DFT results

HfPdCu, (110)-oriented film, approximately 7 Å thick by HSE06 => density of states within about 0.2 eV of the Fermi level 0.503 states/eV per atom
Ti2PdN (space group P63/mmc), (11-20) surface, 4.4 Å film by r2SCAN => mean distance to the nearest neighbour 2.149 Å, distance between the film's outermost nuclei 2.893 Å, shortest distance between two atoms 1.930 Å
Bi4V2O11 (space group No. 2), neutral O vacancy (site 5 of 6), 34-site supercell by optB88-vdW => calculated gap between filled and empty levels 0.205 eV
ZrNiSi (space group No. 62), neutral P at an interstitial site, 24-atom supercell, referenced to the pure elements by SevenNet-0 (machine-learned potential) => formation energy 0.6 eV
Sr3CaSn2O8 (space group No. 38) by HSE06 => mean distance from Ca to its nearest neighbour 2.306 Å
Ge2SiN4 (space group No. 160) by r2SCAN => lattice constant a 5.703 Å, lattice constant c 13.95 Å
Zr3Ti2N5 (010) surface (space group No. 71), 8.9 Å thick film by SOGGA (remark: doubtful: it includes the strain energy of another functional's geometry) => surface energy 1.6 J/m2
CuSbS (space group No. 62), Bi dopant on a Sb site, 1 in every 8 substituted by HSE06 (remark: doubtful: it includes the strain energy of another functional's geometry) => substitution energy 0.2 eV
Mg2CdHgSe4 (space group No. 121) by HSE06 => calculated widest gap near the Fermi level 1.964 eV, calculated gap between filled and empty levels 1.964 eV
rutile MgF2 (110) surface, 16.4 Å thick film by HISS => electron affinity 2.0 eV
IrGe4 (001) surface (space group No. 68), 5.7 Å thick film by r2SCAN => surface energy 0.9 J/m2
LiCuAl2Se4 (space group No. 82), neutral Li vacancy, 64-site supercell by DD-RSH-CAM => calculated widest gap near the Fermi level 2.983 eV, largest spin moment on one atom 0.066 μB
NaAlI4 (space group I-4), (100) surface, 7.1 Å film by r²SCAN+rVV10 => electron affinity 2.2 eV
RbAmCO5 (space group P63/mmc), neutral O vacancy (4-fold site), 48-atom cell by PBEsol (remark: doubtful) => density of states within about 0.4 eV of the Fermi level 0.494 states/eV per atom, spin polarisation near the Fermi level 100 %, largest spin moment on one atom 4.526 μB
orthorhombic SnSe (space group No. 62), two-dimensional (2D) nanosheet, number of layers: 1 by rev-vdW-DF2 (remark: doubtful) => electron effective mass 0.12 m_e
cubic BaMoO3, Ce dopant on a Ba site, with 25% cerium by PBEsol (remark: doubtful) => net spin moment of the cell 1.171 μB